First-principles data

Crystal, Space group, System, Method, Result
tetragonal vanadium thallium fluoride (VTl2F4), "I4/mmm, no. 139", "biaxial ε∥ = -2%, (110) plane", GGA-PBEsol, V/N 16.4 A^3/atom
TlAuSe, Cmcm, on the lattice of KAuSe, HSEsol, calculated smallest direct gap 0.799 eV
rhombohedral scandium bismuth sulfide (Sc2BiS), "R-3m, no. 166", -, vdW-DF3-opt1, DOS within ~0.2 eV of EF 0.575 states/eV per atom; mean magnitude of the group velocity on the Fermi surface 4.102 10⁵ m/s
trigonal Ru-Rh-Pt compound Ru3RhPt2, "P3m1, no. 156", -, rMS-RPBEl, DOS within ~0.2 eV of EF 1.068 states/eV per atom